Simulation summary

Compound; Symmetry; Case; Method; Remark; Result
HfZrO4; Pc; Rh on Hf's site, polar orthorhombic phase, Hf and Zr in alternate (001) planes, charge 0, spin 1/2, about C1 symmetry, nucleus: O with 1 Rh at 2.07 Å, 2 Zr at 2.13 to 2.25 Å and 1 Hf at 2.35 Å, 2.07 Å from the atom with the most spin; r2SCAN on HSE06 geometries; in a test radical the isotropic part was over 25% off the all-electron value; "isotropic ¹⁷O HFCC -29.7 MHz; anisotropic part b of the ¹⁷O hyperfine interaction (A∥ = a_iso + 2b) -16.6 MHz"
ferroelectric orthorhombic HfO2; -; C on the O site adjacent to Zr on the Hf site, charge +1, spin 1/2, on the O site with 4 Hf at a mean 2.18 Å, about C1 symmetry, nucleus: O with 3 Hf at 2.04 to 2.15 Å, 2.72 Å from the atom with the most spin; r2SCAN on HSE06 geometries; "the electron may be partly the host's own; in a test radical the isotropic part was over 25% off the all-electron value"; "isotropic ¹⁷O HFCC -12.6 MHz; anisotropic part b of the ¹⁷O hyperfine interaction (A∥ = a_iso + 2b) -5.78 MHz"
alpha-quartz SiO2; P3221; Ag on Si's site, charge +1, spin 1, about C1 symmetry, nucleus: O with 1 Si at 1.63 Å and 1 Ag at 1.89 Å, 3.15 Å from the atom with the most spin; HSE06; "a lower, rearranged state exists; may be spin-contaminated"; "isotropic ¹⁷O HFCC -4.41 MHz; anisotropic part b of the ¹⁷O hyperfine interaction (A∥ = a_iso + 2b) -22.2 MHz; quadrupolar coupling constant χ of oxygen-17 -8.90 MHz; η 0.54; Voronoi spin population of the atom 0.230 electrons; integrated s spin density inside the atomic PAW sphere 0.003 electrons"
monoclinic ZrO2; -; Al on the Zr site adjacent to Cl on the O site, charge +1, spin 1/2, on the O site with 3 Zr at a mean 2.09 Å, about C1 symmetry, nucleus: O with 3 Zr at 2.06 to 2.17 Å, 2.65 Å from the atom with the most spin; PBEsol on HSE06 geometries; this charge is never the stable one; "isotropic ¹⁷O HFCC -6.83 MHz; anisotropic part b of the ¹⁷O hyperfine interaction (A∥ = a_iso + 2b) -15.7 MHz; Voronoi spin population of the atom 0.102 electrons"
beta-Ga2O3; -; C on the O site adjacent to Si on the Ga site, charge 0, spin 1/2, on the Ga site with 4 O at a mean 1.84 Å and the O site with 3 Ga at a mean 1.87 Å, about C1 symmetry, nucleus: O with 1 Si at 1.67 Å and 2 Ga at 2.01 to 2.06 Å, 2.8 Å from the atom with the most spin; DD-PBE0 on HSE06 geometries; -; "isotropic ¹⁷O HFCC -9.46 MHz; anisotropic part b of the ¹⁷O hyperfine interaction (A∥ = a_iso + 2b) -3.88 MHz; quadrupolar coupling constant χ of oxygen-17 4.62 MHz; Voronoi spin population of the atom 0.023 electrons"
sapphire (Al2O3); -; Ca on the Al site adjacent to Si on the Al site, charge -1, spin 1/2, about C1 symmetry, nucleus: O with 3 Al at 1.79 to 1.93 Å, 2.29 Å from the atom with the most spin; DD-PBE0 on HSE06 geometries; this charge is never the stable one; "isotropic ¹⁷O HFCC -128 MHz; anisotropic part b of the ¹⁷O hyperfine interaction (A∥ = a_iso + 2b) -15.6 MHz; quadrupolar coupling constant χ of oxygen-17 2.54 MHz; Voronoi spin population of the atom 0.109 electrons"
MgO; Fm-3m; Ga on Mg's site next to Ga on Mg's site, charge -1, spin 1/2, about C2h symmetry, nucleus: O with 4 Mg at 1.90 to 2.12 Å and 1 Ga at 2.13 Å, 2.13 Å from the atom with the most spin, mean of 2 alike; PBEsol on HSE06 geometries; this charge is never the stable one; "isotropic ¹⁷O HFCC 3.19 MHz; anisotropic part b of the ¹⁷O hyperfine interaction (A∥ = a_iso + 2b) -8.66 MHz; quadrupolar coupling constant χ of oxygen-17 2.29 MHz; Voronoi spin population of the atom 0.048 electrons"
rutile (TiO2); -; Rh on the Ti site, charge +1, spin 1, about Cs symmetry, nucleus: O with 3 Ti at 1.93 to 1.97 Å, 4.02 Å from the atom with the most spin, mean of 4 alike; PBEsol on HSE06 geometries; -; "isotropic ¹⁷O HFCC -0.57 MHz; anisotropic part b of the ¹⁷O hyperfine interaction (A∥ = a_iso + 2b) -0.92 MHz; quadrupolar coupling constant χ of oxygen-17 1.03 MHz; Voronoi spin population of the atom 0.010 electrons"